Within HSE06-D3//r2SCAN+rVV10, SiHMe3 adsorbed on α-quartz SiO2(0001) with 9.7 geminal silanols per nm² (molecular adsorption, coverage 0.70 nm⁻²) (remark: the same calculation in r2SCAN+rVV10 missed its lab check) is found to have an adsorption energy, defined as E(adsorbate/surface) − E(surface) − E(free adsorbate) of -0.41 eV.

polar orthorhombic (Pca21) Hf0.5Zr0.5O2 with Ga on 6.25% of the cation sites and compensating vacancies on 1.56% of the O sites (clamped to the polar phase's (001) plane at +2% biaxial strain, in its own lowest orientation, one quasi-random Hf15Zr15Ga2O63 cell) was studied in r2SCAN+rVV10, where its average Bader charge per Ga atom equals 2.00 e, its average Bader charge per Hf atom equals 2.73 e, its average Bader charge per Zr atom equals 2.69 e and its average Bader charge per O atom equals -1.35 e.

Ga on Ge's site in rutile GeO2 in P42/mnm (charge -1, no free-carrier scattering, averaged over directions) was studied in HSE06 (partly with r2SCAN force constants) + T-matrix and Boltzmann transport (remark: the same calculation in r2SCAN missed its lab check on dopants that give free carriers; the defect's scattering is probably a little low), where its concentration of defects at which the phonon thermal conductivity at 300 K falls by 10% equals 3e+20 per cm³.

Within CCSD(T)//ωB97X-D3(BJ), the gas-phase DEA reaction e⁻ + AuO → Au⁻ + O (remark: not checked against measurements; includes a large, rough spin-orbit shift) is found to have an Eth (thermochemical, 0 K) of -0.10 eV.

Within r2SCAN, an In atom (bonded to 5 O and 1 H; to 5 O without the defect; 2.11 Å from the defect) at interstitial H (charge -1; as H on metal; nearest metals Zn at 1.6 Å, In at 2.1 Å, Ga at 2.7 Å, In at 2.8 Å and In at 3.3 Å) in non-crystalline In–Ga–Zn oxide with [In]:[Ga]:[Zn] = 2:2:1 (remark: not checked against measurements; a learned potential made the glass; usually not the lowest form at this charge; includes a lasting rearrangement of the glass; without the cell's charged background, about 0.2 eV higher per unit of positive charge; with the core hole its sign may differ) is found to have an initial-state ΔBE(In 1s) vs. the In mean in the defect-free film of 0.23 eV and an initial-state In 1s core-level binding energy shift relative to the same atom in the defect-free structure of 0.19 eV.

Within HSE06 on r2SCAN geometries, Pt dopant on the Si lattice site at the Shockley partial with 30° between its line and Burgers vector in Si in Fd-3m (Burgers vector 1/6⟨112⟩, line along ⟨110⟩, glide plane (111), core structure: glide set, with its core atoms paired along the line, one defect per 15.4 Å of line) (remark: the same calculation in r2SCAN missed its lab check) is found to have an Eb to the dislocation (q = 0, Eb > 0 attractive) of 1.16 eV and an Eb to the dislocation (q = -1, Eb > 0 attractive) of 1.31 eV.

Within r2SCAN+rVV10 with PBEsol's Born charges and ε∞, anatase TiO2:B (2 B replacing Ti, 1 O vacancy, 16-formula-unit cell) (lowest in energy of the arrangements tried, relaxed to σij = 0, P-1 space group, ideal anatase frame with a ≤ b, one domain, fixed-strain response at 0 K) (remark: this method missed its lab check) is found to have a directionally averaged static relative permittivity εr of 32.4, a zero-frequency relative permittivity along a of 38.7, a static permittivity εb of 36.3 and a c-axis static dielectric constant of 22.2.

Ga on Si's site at the Si core of the basal 30° Shockley partial in SiC in P63mc (4H polytype, Burgers vector 1/3⟨1-100⟩, line along ⟨11-20⟩, glide plane (0001), core structure: glide set, with its core atoms paired along the line, one defect per 12.3 Å of line) was studied in dielectric-dependent r2SCAN hybrid on r2SCAN geometries (remark: the same calculation in r2SCAN missed its lab check in Si), where its Eb to the dislocation (q = -1, Eb > 0 attractive) equals 0.32 eV.

Within PBEsol + Landauer transport, the Σ73 (981)[-111] symmetric tilt grain boundary in bcc W (remark: the same calculation in r2SCAN missed its lab check) is found to have an areal resistance of 0.780 fΩ m², a mean electron reflectivity of 41.0 % and a ballistic Landauer conductance per unit area of 0.5259 ×10¹⁵ S/m².

SiH3SiH2 adsorbed on Si-terminated tetragonal WSi2(112) was studied in rev-vdW-DF2 (remark: this method missed its lab check), where its formation energy with SiH4(g) and H2(g) as reference states equals -0.96 eV.

AlH2I_ad → AlHI_ad + H_ad on Al-terminated γ-TiAl (110) was studied in rev-vdW-DF2, where its r(Al···H) of the scissile bond in the transition structure equals 2.24 angstrom, its imaginary frequency of the transition state (magnitude, rigid slab) equals 50 1/cm, its net Bader charge of the adsorbate at the transition state equals -1.54 e and its ZPE difference between transition state and initial state equals -0.05 eV.

rutile TiO2 with 1 Al for Ti and 1 F for O in 8 formula units (lowest arrangement found, (110) film at +2% biaxial strain, space group P1, the ideal rutile cell's axes a ≤ b, single domain at 0 K and fixed strain) was studied in r2SCAN+rVV10 with PBEsol's Born charges and ε∞ (remark: this method missed its lab check; the cell is polar, so this may be a frozen ferroelectric's response; undoped rutile TiO2 comes out much too soft), where its lowest principal static dielectric constant equals 70.4, its intermediate principal static relative permittivity equals 134 and its largest principal static dielectric constant equals 205.

the gas-phase dissociative ionization e⁻ + CoCl2(OMe2) → CoCl2⁺ + Me2O + 2 e⁻ was studied in B2GP-PLYP-D3(BJ)//ωB97X-D3(BJ) (remark: not checked against measurements), where its Eth (thermochemical, 0 K) equals 11.56 eV.

the formation of Al(CH3)2* and Cl* from Al(CH3)2Cl* on the Al/Ni-terminated NiAl(110) slab with Al preadsorbed at an areal density of 12.8 nm⁻² (A = 0.94 nm²) was studied in r2SCAN+rVV10//rev-vdW-DF2 (remark: the same calculation in rev-vdW-DF2 missed its lab check on clean surfaces' barriers; further bonds break past the saddle), where its forward barrier Ea,fwd, referenced to the adsorbed reactant equals 0.36 eV, its TS energy vs. gas-phase reactant equals -0.89 eV and its coverage-induced shift of the transition-state energy from its clean-surface value, both relative to the gas phase equals 0.27 eV.

Within r2SCAN-D4//ωB97X-D3(BJ), the SiClBr2 + Cl⁻ channel of DEA to gaseous SiCl2Br2 (remark: not checked against measurements) is found to have an Eth (thermochemical, 0 K) of 0.84 eV.

Within ωB97M-V/C-PCM//B3LYP-D4, the aqueous cleavage of the Si-O bond of Si(OH)3-OAl(OH)3⁻ (a cluster model of a silicate of Al) by H3PO4 (extra explicit waters: 3, etchant: 1 M, mechanism: associative) (remark: this method missed its lab check; the metal has fewer neighbors than in many solids, so may react far more easily than its film; the metal may hold too few waters; forms with a further bridge, which can be much lower, were left out) is found to have a Δ‡G at 25 °C (greatest increase from the reactants or any preceding local minimum) of 77.8 kJ mol⁻¹ and a log10 k (Eyring, per bond, k in s⁻¹, 25 °C, 1 M etchant) of -0.8.